First-principles data

Task: estimate the PET-OMAD-S (machine-learned potential) result for Ga2BiBr in P-6m2 (remark: doubtful: it includes the strain energy of another functional's geometry).
Answer: formation energy from the elements -0.11 eV/atom